Computed values

monoclinic ordered CdS0.75Te0.25 (#8), [100] axis strained uniaxially by -1.5% by DFT-r2SCAN => energy relative to the unstrained cell 0.834 meV/atom, uniaxial stress, positive in tension -0.636 GPa
orthorhombic ordered Sn0.125Ge0.25Si0.625 (#25), -3.6% equibiaxial strain in (100), other strain components zero by GFN1-xTB (tight binding) => energy relative to the unstrained cell 37.89 meV/atom, mean in-plane stress, positive in tension -7.630 GPa